Calculated properties

[HSE06+D3] elemental sulfur [Cmcm, orthorhombic], P = 8 GPa: lattice parameter along the a axis = 8.732 Å, cell length b = 4.660 Å, c = 3.662 Å, calculated density = 2.858 g cm⁻³, average nearest-neighbor distance ⟨dNN⟩ = 1.848 Å, minimum first-shell distance around S = 1.848 Å; vs measured: S (Fddd) at ambient pressure: density 2.06 g/cm³ (293 K)
[GGA-PBEsol] ZrBaN2 [R-3m, rhombohedral]: E_f = -1.28 eV per atom
[r²SCAN] Sn3Ge3Se2Te4 [Cm, monoclinic]: E_f = -0.18 eV per atom
[PET-OMat-S (machine-learned potential)] Al5CoMo [P4/mmm, tetragonal]: K0 = 134 GPa